Computed values

single H trapped at an O vacancy in amorphous Ga–Zn–O with an Ga:Zn cation ratio of 1:5, 21 sampled sites that can trap electrons, Fermi level at the conduction band minimum / DD-PBE0 (remark: a learned potential made the glass; not checked against measurements) / share of sites whose stable charge is -1 19 %